Simulation summary

crystal  space group  system  theory  remark  result
amorphous Ga-Zn mixed oxide with a molar Ga-to-Zn ratio of 5:1  -  Ga atom (bonded to 4 O; 3.91 Å from the defect) at an O vacancy holding one H (charge -1; as H on metal; the missing O was bonded to 3 Ga and 1 Zn; nearest metals Ga at 1.6 Å, Ga at 1.7 Å, Ga at 2.3 Å, Zn at 2.6 Å and Ga at 3.4 Å)  r²SCAN  not checked against measurements; a learned potential made the glass; metals trap two of the electrons; without the cell's charged background, about 0.2 eV higher per unit of positive charge; with the core hole its sign may differ  initial-state chemical shift of the Ga 1s binding energy from its mean in the defect-free film 0.13 eV; initial-state contribution to the Ga 1s binding energy shift, referenced to the same atom with no defect present -0.03 eV
monoclinic ZrO2  P21/c  Os on Zr's site, charge +3, spin 1/2, about C1 symmetry, nucleus: Os with 7 O at 1.82 to 2.20 Å, part of the defect and with the most spin  DD-PBE0 on HSE06 geometries  transition-metal guests' couplings missed their lab check; much of the isotropic part may be the PAW potential's error; the PAW potential made test molecules' isotropic parts too large; the orbital term is left out, and may be large; the isotropic part lacks core polarization  ¹⁸⁹Os isotropic hyperfine coupling constant -301 MHz